Within AM05, CaSrO$_{2}$ (space group P$\bar{3}$m1, #164) (P-3m1 order with 12% unlike pairs) (remark: doubtful: it includes the strain energy of another functional's geometry) is found to have a total energy with respect to the P$\bar{3}$m1 configuration with 25% unlike-atom pairs of 0.618 meV per atom.